Relaxed structures from a DFT study of these cases:
- interstitial N in TaSi2 (P6222)
- a neutral Si vacancy in TaSi2 (P6222)
- N trapped at a vacancy of Si in TaSi2 (P6222)
- a neutral Ta vacancy in TaSi2 (P6222)
- N trapped at a vacancy of Ta in TaSi2 (P6222)
- N migration by the interstitial mechanism in TaSi2 (P6222)

They can include metastable forms, forms that only their symmetry keeps from distorting, and reference structures, such as a clean host or a free molecule. Many lattices were held, and may come from another functional. Learned potentials proposed many of the starting structures, and made any amorphous part.

A supercell (1 N, 108 Si and 53 Ta atoms), relaxed in r2SCAN:
162
Lattice="0 0 13.1182 14.3445 0 0 -7.1723 12.4227 0" pbc="T T T"
Ta 3.593 2.147 1.004
Si 5.906 0.63 1.08
Si 1.263 0.668 1.144
Si 10.71 0.653 1.089
Ta -1.165 2.071 1.105
Ta 8.377 2.067 1.092
Si 1.257 3.493 1.085
Si 6.045 3.494 1.075
Si 10.835 3.479 1.098
Si -1.256 4.803 1.093
Si 3.517 4.823 1.085
Si 8.315 4.795 1.095
Ta 1.184 6.232 1.09
Ta 5.988 6.218 1.091
Ta 10.758 6.205 1.096
Si -1.149 7.638 1.101
Si 3.653 7.636 1.087
Si 8.432 7.625 1.1
Si 5.928 8.945 1.095
Si -3.651 8.963 1.105
Si 1.119 8.952 1.093
Ta -5.967 10.347 1.081
Ta -1.238 10.37 1.127
Ta 3.595 10.356 1.087
Si 1.266 11.769 1.088
Si 6.055 11.767 1.089
Si -3.782 11.897 1.423
Si 4.884 1.375 3.168
N 3.686 0.007 3.278
Ta 7.219 0 3.28
Si 0.071 1.26 3.289
Si 9.581 1.308 3.284
Si 2.371 2.841 3.259
Si 7.194 2.835 3.281
Si 11.978 2.82 3.288
Ta 4.769 4.137 3.264
Ta 9.568 4.139 3.281
Ta -0.001 4.154 3.271
Si -2.389 5.45 3.285
Si 2.392 5.44 3.271
Si 7.17 5.445 3.277
Si -0.002 6.98 3.282
Si 4.783 6.972 3.274
Si 9.563 6.983 3.287
Ta -2.403 8.287 3.295
Ta 2.395 8.283 3.276
Ta 7.171 8.27 3.288
Si -4.802 9.583 3.299
Si 0.021 9.589 3.278
Si 4.805 9.602 3.27
Si 2.408 11.115 3.275
Si 7.242 11.158 3.27
Ta 4.812 12.421 3.28
Si -2.294 11.054 3.391
Si 3.385 0.521 5.127
Ta 5.938 2.053 5.431
Si -5.91 11.753 5.413
Si 8.436 0.655 5.469
Si 13.223 0.657 5.469
Ta 1.204 2.076 5.477
Ta 10.768 2.066 5.47
Si -1.243 3.477 5.462
Si 3.525 3.456 5.452
Si 8.295 3.47 5.464
Si 1.26 4.798 5.459
Si 6.022 4.784 5.456
Si 10.822 4.787 5.47
Ta -1.184 6.205 5.467
Ta 3.589 6.216 5.462
Ta 8.356 6.191 5.468
Si -3.652 7.598 5.472
Si 1.146 7.627 5.463
Si 5.919 7.618 5.464
Si -1.128 8.929 5.481
Si 3.66 8.944 5.459
Si 8.428 8.93 5.473
Ta 1.205 10.356 5.466
Ta 6.006 10.352 5.451
Si -1.262 11.791 5.479
Si 3.54 11.767 5.468
Ta -3.576 10.272 5.555
Si 1.149 0.635 7.632
Si 5.883 0.66 7.641
Ta 3.588 2.059 7.642
Si 1.26 3.481 7.65
Si 6.033 3.466 7.638
Si 3.521 4.789 7.632
Ta 1.19 6.215 7.648
Ta 5.977 6.205 7.646
Si 3.648 7.627 7.648
Si 5.923 8.94 7.648
Si -3.528 11.794 7.635
Si 10.7 0.651 7.653
Ta -1.192 2.066 7.654
Ta 8.364 2.062 7.653
Si 10.823 3.477 7.653
Si -1.257 4.792 7.653
Si 8.302 4.785 7.653
Ta 10.753 6.194 7.662
Si -1.139 7.622 7.661
Si 8.423 7.613 7.655
Si -3.658 8.912 7.682
Si 1.132 8.938 7.651
Ta -1.199 10.348 7.654
Ta 8.365 10.343 7.661
Ta 3.593 10.351 7.65
Si 1.256 11.768 7.651
Si 6.056 11.761 7.65
Ta 2.386 0.001 9.838
Ta 7.166 -0.001 9.838
Ta 11.958 0.001 9.839
Si 0.012 1.305 9.829
Si 4.761 1.309 9.849
Si 9.564 1.308 9.84
Si 2.394 2.82 9.823
Si 7.168 2.825 9.836
Si 11.96 2.828 9.843
Ta 0.001 4.141 9.834
Ta 4.78 4.143 9.821
Ta 9.562 4.139 9.838
Si -2.387 5.447 9.844
Si 2.391 5.448 9.829
Si 7.172 5.447 9.837
Si 0 6.975 9.841
Si 4.784 6.975 9.833
Si 9.563 6.974 9.847
Ta 2.39 8.284 9.838
Ta 7.173 8.281 9.844
Si -0.004 9.598 9.842
Si 4.787 9.594 9.834
Si -2.412 11.113 9.829
Si 2.391 11.115 9.837
Si 7.184 11.119 9.848
Ta -2.393 8.28 9.856
Si -4.779 9.602 9.854
Si 3.642 0.628 12.041
Si 8.426 0.657 12.024
Si 13.227 0.661 12.025
Ta 1.194 2.078 12.015
Ta 5.973 2.075 12.022
Ta 10.766 2.071 12.025
Si -1.247 3.482 12.027
Si 3.518 3.51 11.995
Si 8.306 3.483 12.023
Si 1.25 4.811 12.02
Si 6.031 4.803 12.016
Si 10.819 4.796 12.027
Ta -1.195 6.217 12.029
Ta 3.581 6.228 12.013
Ta 8.363 6.208 12.027
Si -3.649 7.631 12.042
Si 1.132 7.636 12.023
Si 5.918 7.628 12.023
Si 3.649 8.947 12.022
Si 8.431 8.942 12.026
Si -1.142 8.957 12.038
Ta -3.583 10.362 12.032
Ta 1.19 10.361 12.023
Ta 5.98 10.357 12.021
Si -6.021 11.785 12.043
Si -1.287 11.76 12.034
Si 3.529 11.769 12.022

A supercell (1 N, 108 Si and 53 Ta atoms), relaxed in r2SCAN:
162
Lattice="0 0 13.1182 14.3445 0 0 -7.1723 12.4227 0" pbc="T T T"
Si 5.927 0.653 1.079
Si 10.697 0.654 1.084
Ta -1.181 2.072 1.096
Ta 3.585 2.084 1.077
Ta 8.371 2.072 1.087
Si 1.253 3.485 1.093
Si 6.031 3.482 1.093
Si 10.831 3.482 1.096
Si -1.252 4.798 1.09
Si 3.522 4.801 1.097
Si 8.311 4.795 1.093
Ta -3.583 6.206 1.093
Ta 1.193 6.216 1.093
Ta 5.977 6.211 1.097
Si -1.138 7.624 1.09
Si 3.643 7.627 1.093
Si 8.433 7.621 1.097
Si -3.643 8.937 1.093
Si 1.124 8.94 1.096
Si 5.923 8.94 1.093
Ta 8.369 10.338 1.077
Ta -1.209 10.35 1.096
Ta 3.583 10.35 1.087
Si 1.258 11.768 1.084
Si 6.027 11.769 1.079
Si 1.28 0.631 1.204
Si -3.67 11.791 1.204
Si 4.78 1.269 3.216
Si 7.174 11.153 3.216
Ta 11.95 0.004 3.273
Si 0.026 1.27 3.271
Si 9.562 1.307 3.276
Si 7.156 2.821 3.267
Si 11.966 2.82 3.283
Si 2.385 2.854 3.262
Ta -0.005 4.147 3.278
Ta 9.563 4.136 3.282
Ta 4.785 4.168 3.28
Si -2.39 5.447 3.28
Si 2.388 5.435 3.279
Si 7.171 5.452 3.282
Si 0 6.975 3.28
Si 4.783 6.97 3.282
Si 9.567 6.987 3.279
Ta -2.385 8.275 3.278
Ta 2.392 8.286 3.282
Ta 7.169 8.254 3.28
Si -4.775 9.568 3.262
Si -0.012 9.602 3.283
Si 4.798 9.601 3.267
Si 2.393 11.115 3.276
Si -2.416 11.152 3.271
Ta 0.004 12.418 3.273
N 2.391 0.002 4.696
Ta 5.951 2.06 5.44
Si 3.525 3.454 5.447
Si 8.43 8.968 5.447
Ta 6.004 10.362 5.44
Si 3.751 0.635 5.54
Si 8.43 0.65 5.465
Si 13.191 0.667 5.46
Ta 1.194 2.05 5.481
Ta 10.747 2.075 5.466
Si -1.255 3.478 5.464
Si 8.298 3.482 5.463
Si 1.251 4.791 5.465
Si 6.03 4.799 5.465
Si 10.815 4.799 5.467
Ta -1.195 6.211 5.461
Ta 3.584 6.21 5.465
Ta 8.371 6.211 5.465
Si -3.641 7.631 5.465
Si 1.14 7.623 5.467
Si 5.925 7.623 5.465
Si -1.135 8.944 5.464
Si 3.656 8.94 5.463
Ta 1.208 10.347 5.466
Ta -3.584 10.372 5.481
Si -6.14 11.786 5.539
Si -1.237 11.755 5.46
Si 3.524 11.772 5.465
Ta 8.362 2.069 7.65
Si 1.256 3.481 7.65
Si 6.031 3.476 7.646
Si -1.255 4.795 7.647
Si 3.526 4.79 7.649
Si 8.303 4.793 7.65
Ta 5.977 6.211 7.65
Ta 10.755 6.214 7.65
Si -1.135 7.627 7.647
Si 3.651 7.628 7.65
Si 8.428 7.632 7.649
Si -3.646 8.941 7.649
Si 5.923 8.945 7.646
Ta 3.593 10.353 7.65
Si 1.142 0.662 7.683
Si 5.922 0.657 7.661
Si 10.697 0.656 7.652
Ta 3.587 2.07 7.673
Ta 13.145 2.073 7.655
Si 10.821 3.488 7.651
Ta 1.199 6.208 7.65
Si 1.134 8.934 7.651
Ta -1.19 10.349 7.655
Ta -5.977 10.352 7.673
Si -3.532 11.759 7.683
Si 1.258 11.766 7.652
Si 6.032 11.764 7.661
Ta 11.952 0.003 9.845
Si 0 1.314 9.846
Si 9.561 1.311 9.837
Si 7.171 2.833 9.836
Si 11.954 2.835 9.839
Ta 0 4.142 9.838
Ta 4.782 4.14 9.841
Ta 9.563 4.142 9.836
Si 2.392 5.446 9.838
Si 7.171 5.449 9.837
Si -2.39 5.451 9.837
Si 0 6.971 9.837
Si 4.784 6.973 9.837
Si 9.563 6.976 9.838
Ta -2.39 8.28 9.838
Ta 2.391 8.28 9.836
Ta 7.173 8.282 9.841
Si 0 9.587 9.839
Si 4.784 9.589 9.836
Si -2.39 11.108 9.846
Si 2.393 11.111 9.837
Ta 0.003 12.419 9.845
Ta 2.391 0 9.859
Si 4.774 1.3 9.857
Si 2.386 2.828 9.855
Si -4.776 9.593 9.855
Si 7.18 11.122 9.857
Si 8.43 0.656 12.023
Si 13.223 0.658 12.029
Ta 1.19 2.066 12.039
Ta 5.978 2.073 12.022
Ta 10.764 2.069 12.024
Si -1.251 3.481 12.025
Si 3.525 3.484 12.023
Si 8.307 3.487 12.024
Si 1.255 4.797 12.026
Si 6.036 4.799 12.025
Si 10.819 4.795 12.023
Ta -1.195 6.211 12.021
Ta 3.588 6.211 12.022
Ta 8.366 6.21 12.022
Si -3.645 7.625 12.026
Si 1.135 7.627 12.023
Si 5.919 7.623 12.025
Si -1.139 8.941 12.025
Si 3.647 8.935 12.024
Si 8.43 8.938 12.023
Ta 5.976 10.349 12.022
Ta -3.58 10.356 12.039
Ta 1.19 10.353 12.024
Si -1.268 11.764 12.029
Si 3.524 11.766 12.023
Si 3.647 0.636 12.052
Si -6.037 11.785 12.052

A supercell (1 N, 108 Si and 53 Ta atoms), relaxed in r2SCAN:
162
Lattice="0 0 13.1182 14.3445 0 0 -7.1723 12.4227 0" pbc="T T T"
Ta 8.368 10.306 1.027
Si 5.901 0.653 1.087
Si 10.687 0.651 1.087
Ta -1.139 2.04 1.134
Ta 3.583 2.081 1.068
Ta 8.36 2.065 1.085
Si 1.267 3.472 1.101
Si 6.028 3.478 1.092
Si 10.839 3.467 1.094
Si -1.244 4.781 1.096
Si 3.526 4.797 1.096
Si 8.305 4.785 1.087
Ta 1.196 6.215 1.094
Ta 5.97 6.205 1.09
Ta 10.767 6.19 1.089
Si -1.135 7.617 1.09
Si 3.641 7.625 1.093
Si 8.437 7.61 1.085
Si -3.642 8.932 1.083
Si 1.117 8.943 1.097
Si 5.907 8.929 1.076
Ta -1.225 10.35 1.103
Ta 3.576 10.354 1.093
Si 1.244 11.767 1.089
Si 6.05 11.78 1.088
Si 1.327 0.614 1.166
Si -3.677 11.769 1.17
Si 7.031 11.003 3.192
Ta 11.911 0.002 3.274
Si 4.704 1.257 3.262
Si 9.547 1.305 3.274
Si 2.399 2.817 3.291
Si 7.149 2.817 3.268
Si 11.954 2.818 3.28
Ta 0.013 4.141 3.286
Ta 4.783 4.146 3.285
Ta 9.562 4.132 3.275
Si -2.388 5.437 3.28
Si 2.393 5.432 3.283
Si 7.173 5.445 3.274
Si -0.003 6.966 3.282
Si 4.783 6.973 3.276
Si 9.562 6.979 3.272
Ta -2.388 8.263 3.271
Ta 2.383 8.278 3.278
Ta 7.184 8.289 3.266
Si -4.745 9.568 3.264
Si -0.025 9.601 3.286
Si 4.747 9.577 3.285
Si 2.374 11.114 3.284
Si -2.471 11.159 3.288
Ta -0.031 12.42 3.279
Si 0.018 1.277 3.353
N -6.058 12.252 3.385
Si -5.765 11.887 5.167
Si 3.524 0.66 5.414
Ta 5.947 2.066 5.447
Si 13.221 0.63 5.464
Si 8.415 0.652 5.467
Ta 1.187 2.143 5.548
Ta 10.754 2.062 5.462
Si -1.254 3.484 5.47
Si 3.523 3.485 5.465
Si 8.294 3.475 5.457
Si 1.26 4.817 5.468
Si 6.034 4.8 5.461
Si 10.811 4.789 5.461
Ta -1.204 6.211 5.464
Ta 3.596 6.223 5.466
Ta 8.366 6.201 5.463
Si -3.651 7.619 5.458
Si 1.132 7.63 5.467
Si 5.93 7.63 5.457
Si -1.145 8.94 5.462
Si 3.649 8.942 5.467
Si 8.427 8.965 5.451
Ta -3.582 10.336 5.488
Ta 5.986 10.348 5.454
Ta 1.187 10.353 5.469
Si -1.267 11.761 5.468
Si 3.523 11.763 5.469
Si 1.135 0.631 7.635
Si 5.901 0.658 7.648
Si 10.695 0.651 7.649
Ta 8.361 2.068 7.649
Si 6.032 3.478 7.644
Si 10.82 3.481 7.649
Si 8.305 4.792 7.647
Ta 5.976 6.21 7.646
Ta 10.761 6.203 7.648
Si 8.43 7.631 7.633
Si 5.912 8.944 7.646
Ta -5.983 10.364 7.632
Si -3.534 11.786 7.636
Si 6.063 11.765 7.635
Ta -1.195 2.07 7.65
Ta 3.591 2.077 7.658
Si 1.265 3.508 7.674
Si -1.255 4.795 7.655
Si 3.53 4.804 7.65
Ta 1.199 6.224 7.659
Si -1.136 7.626 7.652
Si 3.65 7.63 7.652
Si -3.654 8.935 7.653
Si 1.129 8.94 7.653
Ta -1.198 10.352 7.654
Ta 3.586 10.354 7.655
Si 1.255 11.768 7.652
Ta 2.395 0.003 9.838
Ta 11.958 0 9.836
Si 0.016 1.306 9.822
Si 4.774 1.304 9.844
Si 9.564 1.307 9.836
Si 2.391 2.825 9.842
Si 7.169 2.828 9.832
Si 11.957 2.824 9.84
Ta -0.001 4.143 9.847
Ta 4.784 4.141 9.839
Ta 9.564 4.137 9.838
Si -2.39 5.446 9.838
Si 2.392 5.449 9.843
Si 7.171 5.447 9.833
Si -0.005 6.974 9.842
Si 4.782 6.973 9.836
Si 9.562 6.973 9.83
Ta -2.393 8.28 9.834
Ta 2.392 8.282 9.838
Ta 7.176 8.281 9.824
Si -4.784 9.605 9.824
Si -0.006 9.592 9.843
Si 4.784 9.595 9.838
Si -2.402 11.116 9.83
Si 2.388 11.113 9.839
Si 7.184 11.111 9.835
Ta -0.004 12.42 9.838
Si 3.646 0.635 12.034
Si 8.427 0.651 12.02
Si 13.23 0.662 12.027
Ta 1.196 2.067 12.015
Ta 5.975 2.066 12.019
Ta 10.765 2.06 12.023
Si -1.242 3.461 12.037
Si 3.525 3.483 12.017
Si 8.307 3.476 12.021
Si 1.257 4.796 12.033
Si 6.037 4.794 12.022
Si 10.822 4.785 12.021
Ta -1.195 6.203 12.027
Ta 3.589 6.214 12.025
Ta 8.372 6.198 12.015
Si -3.642 7.613 12.02
Si 1.135 7.625 12.026
Si 5.924 7.62 12.017
Si -1.145 8.939 12.027
Si 3.647 8.939 12.024
Si 8.434 8.92 12.004
Ta -3.584 10.348 12.018
Ta 5.983 10.348 12.021
Ta 1.188 10.35 12.025
Si -6.035 11.786 12.022
Si -1.272 11.76 12.026
Si 3.528 11.764 12.024
